According to DFT (r2SCAN), monoclinic Na2ThAu2Se4 (#12) has a volume of 24.7 Å³ per atom. According to rVV10, PdSnS4 (C2/m) (remark: doubtful: it relaxed to a cell whose proportions differ from the given one's by over 8%) has a volume of 21.3 Å³ per atom. At the PET-OMat-S (machine-learned potential) level, hexagonal Hf2SiO (#194) shows a volume of 14.7 Å³ per atom. At the AM05 level, α-Sr2VO4 (#139) (under biaxial strain of +0.8% in the (100) plane) shows a magnetic moment of 0.12 μB per atom.